{"formula": "Sr3Y2O6", "sg": "I4/mmm", "case": "holes", "xc": "HSE06 + spin-orbit coupling", "Seebeck coefficient at 900 K (doping 1e+18 per cm³) [μV/K]": 714, "Seebeck coefficient at 900 K (doping 1e+19 per cm³) [μV/K]": 516, "Seebeck coefficient at 900 K (doping 1e+20 per cm³) [μV/K]": 321, "Seebeck coefficient at 900 K (doping 1e+21 per cm³) [μV/K]": 162}
{"formula": "SrNiP2O7", "sg": "P21/c, #14", "case": "temp. 300 K", "xc": "r²SCAN+U", "lattice thermal conductivity (a) [W/(m K)]": 2.8, "lattice thermal conductivity (b) [W/(m K)]": 2.7, "lattice thermal conductivity (c) [W/(m K)]": 2.4}
{"formula": "SrLa2Te4", "sg": "I-42d", "xc": "r²SCAN+rVV10", "mean on site force constant (Sr) [N/m]": 62, "mean on site force constant (La) [N/m]": 82, "mean on site force constant (Te) [N/m]": 76}
{"formula": "CuSbAs2", "sg": "I-42d, #122", "case": "temp. 300 K", "xc": "r²SCAN+rVV10", "frequency below which heat is carried in 100 nm grains (50%) [cm-1]": 56, "frequency below which heat is carried in 100 nm grains (90%) [cm-1]": 105}
{"formula": "orthorhombic perovskite NaCoF3", "xc": "r²SCAN+U", "mean phonon frequency (Na) [cm-1]": 183, "mean phonon frequency (Co) [cm-1]": 225, "mean phonon frequency (F) [cm-1]": 270}
{"formula": "Ca4Se3S", "sg": "P4/mmm, #123", "xc": "r²SCAN and r²SCAN+rVV10", "highest polar longitudinal frequency [cm-1]": 313}
{"formula": "BaAg2", "sg": "P6/mmm, #191", "xc": "r2SCAN", "rms displacement along one axis at 298 K (Ba) [Å]": 0.124, "rms displacement along one axis at 298 K (Ag) [Å]": 0.137}
{"formula": "CaZnNiF6", "sg": "P42nm", "xc": "r²SCAN+U", "nearest neighbours (Ni–F) [Å]": 2.02, "nearest neighbours (Zn–F) [Å]": 2.03, "nearest neighbours (Ca–F) [Å]": 2.21}